Computed values

With rev-vdW-DF2//r2SCAN+rVV10, we obtain for the reaction O-B(OiPr)2* + H2O → O-B(OH)(OiPr)* + iPrOH (co-reactant's ligand exchange; following O-H* + B(OiPr)3 → O-B(OiPr)2* + iPrOH; the grafted B is bonded to one O of the surface) on α-cristobalite SiO₂(101) slab with 4.9 single Si–OH groups per square nanometer of surface (slab area 1.63 nm² per cell) (remark: r2SCAN+rVV10 missed its lab check on barriers) a ΔE‡ relative to the adsorbed reactants of 0.68 eV, an E_TS relative to the separated reactants of 0.09 eV, a reverse barrier from the adsorbed products of 0.43 eV and a maximum rise in energy from any state to a later one on the full reaction and desorption profile of 1.15 eV. Calculations on a Cl atom (in Cl2OV; bonded to V; accepting an H bond from O; Cl-V 2.24 Å) of the adsorbed product of the step O-H* + VOCl3 → O-VOCl2* + HCl on surface-hydroxylated (0001) α-Al₂O₃ (areal density of bridging OH = 15.3 nm⁻²) (coverage = 0.73/nm2) with r2SCAN ΔSCF on r2SCAN+rVV10 geometries (remark: not checked against measurements; the product may have lower forms) yield an E_B(Cl 2p3/2) − E_B(Cl 2p3/2, Cl bonded to V in VOCl₃ gas) of -3.63 eV, an initial-state contribution to the Cl 2p3/2 core-level shift relative to Cl bonded to V in gas-phase VOCl₃ of -2.66 eV and a final-state relaxation contribution to the Cl 2p3/2 chemical shift from chlorine bonded to vanadium in the free VOCl₃ molecule of -0.97 eV. Calculations on the gas-phase ion-pair formation e⁻ + BMe2Ph → BMe2⁺ + Ph⁻ + e⁻ with PBE0-D3(BJ)//ωB97X-D3(BJ) (remark: not checked against measurements) yield a thermochemical threshold E_th(0 K) of 9.98 eV. With r2SCAN + transition-state theory, we obtain for a V_O filled by one H in amorphous In-Ta-O, In:Ta = 5:1 (average over sites) (remark: a learned potential made the glass; not checked against measurements; in r2SCAN it would probably ionise first at some sites) a log10(rate/s⁻¹) at T = 100 °C, metal-bound H hopping to another metal by the lowest-barrier path, charge +1 of -2.5, a log10(rate/s⁻¹) at T = 250 °C, metal-bound H hopping to another metal by the lowest-barrier path, charge +1 of 2.0 and a log10(rate/s⁻¹) at T = 400 °C, metal-bound H hopping to another metal by the lowest-barrier path, charge +1 of 4.5. With DD-PBE0 on HSE06 geometries, we obtain for a nearest-neighbor S_O–Fe_Ga pair in beta-Ga₂O₃ (C2/m) (charge +2, spin 5/2, on the O site with 3 Ga at a mean 1.91 Å and the Ga site with 6 O at a mean 2.00 Å, about C1 symmetry, nucleus: O with 3 Ga at 1.88 to 2.13 Å and 1 Fe at 2.02 Å, 2.02 Å from the atom with the most spin) an a_iso(¹⁷O) of -10.9 MHz, an axial component of the ¹⁷O hyperfine tensor, (A∥ − A_iso)/2 of -3.06 MHz, a nuclear quadrupole coupling constant of ¹⁷O of -2.78 MHz and a net spin within the atom's Voronoi cell of 0.097 electrons. With DFT-r2SCAN, we obtain for an O atom (bonded to 1 In and 3 Zn; 3.07 Å from the defect) at an O vacancy holding one H (charge -1; as H on metal; the missing O was bonded to 2 In and 2 Zn; nearest metals Zn at 1.9 Å, In at 2.1 Å, Zn at 2.7 Å, In at 3.0 Å and Ga at 3.2 Å) in amorphous oxide with a metal composition of In:Ga:Zn = 1:1:2 (remark: not checked against measurements; a learned potential made the glass; metals trap two of the electrons, and in HSE06 such forms are almost never as stable as charge +1; without the cell's charged background, about 0.2 eV higher per unit of positive charge; with the core hole its sign may differ) an initial-state O 1s core-level binding energy shift relative to the O average in the defect-free film of 0.15 eV and an initial-state oxygen 1s core-electron binding energy minus that of the same atom without the defect of -0.01 eV. Calculations on Si_Y in cubic Y₂O₃ (Ia3̄) (Y site type: 6 × O at mean 2.28 Å, spin polarization 0 μB at q = -1 and 1 μB at q = -2, metastable minimum used for q = -1) with DD-r2SCAN (remark: it has rearranged away from the named sites) yield a mass-weighted atomic displacement between the relaxed -1 and -2 charge states of 2.45 amu^½ Å and a maximum atomic displacement between charge states -1 and -2 of 0.15 Å. With DD-PBE0 on HSE06 geometries, we obtain for Sn on Ga's site next to Zn on Ga's site in InGaZnO4 (P2/m) (Ga and Zn ordered in rows, charge +1, spin 1/2, about C1 symmetry, nucleus: Sn with 5 O at 1.97 to 2.06 Å, part of the defect, 4.03 Å from the atom with the most spin) a net spin within the atom's Voronoi cell of 0.000 electrons.